Task: estimate the r2SCAN+rVV10 result for PdGeS (space group Pca2₁, no. 29).
Answer: calculated dE_g/d ln V -3.01 eV, pressure coefficient of the energy gap (dE_g/dp) 24.2 meV per GPa and calculated direct-gap volume deformation potential aV -4.13 eV

Q: What does r2SCAN+rVV10 give for CsAl(CN₂)₂ (space group I4/mcm, no. 140)?
A: The calculated dE_g/d ln V is -1.68 eV, the pressure coefficient of the energy gap (dE_g/dp) is 68.0 meV per GPa and the calculated direct-gap volume deformation potential aV is -2.46 eV.

Q: What does r2SCAN+rVV10 give for silver aluminate (space group P6₃/mmc, no. 194)?
A: The calculated dE_g/d ln V is -2.86 eV, the pressure coefficient of the energy gap (dE_g/dp) is 16.2 meV per GPa and the calculated direct-gap volume deformation potential aV is -4.62 eV.